Computed values

According to HSEsol, the trigonal Mo3RuCo2Si3(11-20) surface [P3m1, No. 156] (5.9 Å thick film) has a work function Φ of 4.5 eV.

According to PBEsol, the (11-20) surface of TaNbCN [P3m1] (6.0 Å film) has a work function Φ of 4.3 eV.

At the PBEsol level, the monoclinic Ba4PdAu(0 0 1) surface [C2/c, No. 15] (12.7 Å thick film) shows a work function Φ of 2.4 eV.

At the HSE06 level, the tetragonal Ni2AuCu(1 0 0) surface [I-4m2, No. 119] (7.3 Å thick film) (remark: doubtful) shows a work function Φ of 4.3 eV.

At the r2SCAN level, the tetragonal GeTe(1 1 0) surface [P4/m, No. 83] (13.8 Å thick film) shows a work function Φ of 4.5 eV. As measured, GeTe (R3m) has a work function of 4.8 eV (2e+20 carriers per cm³, p-type, from Al-Al2O3-GeTe junction, tunnelling).

According to PBEsol, the monoclinic La3Ru2Cu4(0 1 0) surface [C2/m, No. 12] (4.2 Å thick film) has a work function Φ of 3.4 eV.

At the LDA level, the monoclinic Sc3Se2S2(0 0 1) surface [C2/m, No. 12] (6.4 Å thick film) shows a work function Φ of 4.6 eV.

At the r²SCAN+SOC level, the hexagonal MgLaPd(10-10) surface [P-62m, No. 189] (13.2 Å thick film) shows a work function Φ of 2.7 eV.